DFT (PBEsol) gives BaScGeF in P4/nmm a V/N of 24.6 Å^3/atom.

r2SCAN meta-GGA predicts that tetragonal NbFe2Ni5 in No. 139 (remark: without LO-TO splitting) has a highest-frequency Γ mode without LO–TO splitting of 289 cm⁻¹.

DFT (PBEsol) predicts that hexagonal HfCo6Ge6 in No. 191 (under biaxial strain of +1.6% in the (10-10) plane, other dimensions fixed) has an electronic density of states near the Fermi level (within about 0.4 eV) of 0.748 states/eV per atom, an E(ε) − E(0) of 9.703 meV/atom and a mean in-plane stress σ∥ (positive = tensile) of 7.307 GPa.

HSE06 hybrid DFT predicts that Lu2NbVO8 in C2 (at 3 GPa) has a calculated direct gap Eg,dir of 4.139 eV and a median of the energy distribution of optical transitions of 8.935 eV.

DFT (PBEsol) gives BaSc2Te4O12 in P-1 (-1.2% uniaxial strain along [100]) a V/N of 16.5 Å^3/atom.

r2SCAN meta-GGA gives MgSc2O4 in Cmce an electron band mass of 1.18 m0.

SevenNet-l3i5 (machine-learned potential) gives FePtPdMn in I-4m2 (remark: not the ground state) a bulk modulus B of 201 GPa.

AM05 gives monoclinic Mg3LuAl2N3O3 in No. 12 a calculated Eg of 2.32 eV.

SevenNet-0 (machine-learned potential) gives tetragonal ordered Sr0.5Ca0.5AgF4 in No. 97 a ΔEf of -2.51 eV atom⁻¹.

PET-MAD-S 1.6 (machine-learned potential) predicts that trigonal Ga2B2As3Sb in No. 156 (under biaxial strain of +2% in the (10-10) plane, other dimensions fixed) has an E(ε) − E(0) of 10.07 meV/atom and a mean in-plane stress σ∥ (positive = tensile) of 3.944 GPa.

DFT (PBEsol) predicts that 2H delafossite cuprous aluminate (+1.6% [11-20] uniaxial strain) has a calculated direct gap Eg,dir of 2.513 eV.

DD-RSH-CAM gives tetragonal KGaGeO4 in No. 82 a calculated Eg of 7.75 eV.

PET-MAD-S 1.6 (machine-learned potential) predicts that triclinic MgGaBSe2STe in No. 1 has a ΔEf of -0.66 eV atom⁻¹.

SevenNet-l3i5 (machine-learned potential) predicts that InGeO3 in P-31m has a Hill shear modulus of 37.18 GPa, an E_Hill of 98.09 GPa, an elastic constant C11 of 177.8 GPa, an elastic constant C12 of 79.13 GPa, an elastic constant C13 of 49.37 GPa and an elastic constant C33 of 124.5 GPa.

mBJ gives monoclinic ordered InGa0.5Al0.5O3 in No. 8 (under biaxial strain of +1% in the (010) plane, other dimensions fixed) (remark: doubtful) a hole effective mass mh* harmonically averaged over directions of 3.863 m0.

HSE06 hybrid DFT predicts that cubic Rb3CoH6 in No. 225 has a ΔEf of -0.24 eV atom⁻¹.

EAM (force field) gives tetragonal FeCo2Ni in No. 139 an elastic constant C44 of 108.1 GPa, a Poisson's ratio νH in the Hill approximation of 0.344, an isotropic aggregate VP of 5.240 km/s, a vt (polycrystal) of 2.553 km/s and a Debye temperature from elastic constants of 381.8 K.

LAK predicts that tetragonal Mg2CuO2Cl2 in No. 139 has an electronic density of states near the Fermi level (within about 0.2 eV) of 0.119 states/eV per atom.

PBEsol+DMFT gives cubic ordered Ba0.5Ca0.5Ta0.5Nb0.5O3 in No. 216 ([001] axis strained by +3%, remaining dimensions unchanged) a calculated Eg of 0.00 eV.

PET-OMat-S (machine-learned potential) gives WIrCo2 in Cmcm (+0.8% biaxial strain in the (010) plane) an E(ε) − E(0) of 2.788 meV/atom and a mean in-plane stress σ∥ (positive = tensile) of 4.319 GPa.

HSE06 hybrid DFT gives rhombohedral SrSnZr2O6 in No. 146 an electron band mass of 2.04 m0.

r2SCAN meta-GGA predicts that TaMoCN in P3m1 (-1% biaxial strain in the (0001) plane) has an ε⊥ (normal to the (0001) plane) of 0.461 %.

DFT (PBEsol) predicts that orthorhombic LaYAl2O6 in No. 44 (at 12 GPa) has a V/N of 10.0 Å^3/atom.

PET-OMAD-S (machine-learned potential) gives monoclinic ordered In0.8Al0.2P0.4Sb0.6 in No. 5 (shear strain of +1.8% between the [001] and [010] directions) an E(ε) − E(0) of 0.962 meV/atom and a shearing stress of 0.574 GPa.